Simulation summary

[DFT (r2SCAN)] Li5InO4 (space group C2): magnetic moment = 0.00 μB/atom
[hybrid DFT (HSE06)] KAgAu2S2 (space group P-3m1): calculated band gap = 2.19 eV
[r2SCAN+rVV10] H5P3O10 (space group P1), no spin: formation energy = -1.78 eV/atom
[DFT (r2SCAN)] ReNi2Os (space group Pmmn): bulk modulus = 321 GPa